Computed values

RbInI$_{4}$O$_{12}$ (C2, No. 5) by DFT-PBEsol -> formation energy -0.80 eV/atom
Ti6GaSn (Pmm2) by DFT-r2SCAN -> formation energy -0.33 eV/atom
Mg$_{2}$Zn$_{3}$S$_{3}$Te$_{2}$ (R3m, No. 160) by DFT-HSE06 -> formation energy -1.01 eV/atom
Cr$_{2}$SnC (R3m, No. 160) by DFT (LDA) (remark: doubtful: it includes the strain energy of another functional's geometry) -> formation energy 0.18 eV/atom
Au$_{3}$SiTe$_{4}$ (I$\bar{4}$2m, No. 121) by PET-OMat-S (machine-learned potential) -> formation energy -0.06 eV/atom
HfPdAgAl (F$\bar{4}$3m, No. 216) by DFT-HSE06 -> formation energy -0.54 eV/atom
Zn2TeSe (P-4m2) by DFT-r2SCAN -> formation energy -0.68 eV/atom
Nb7Ru (I4/mmm) by PET-OMat-S (machine-learned potential) -> formation energy -0.11 eV/atom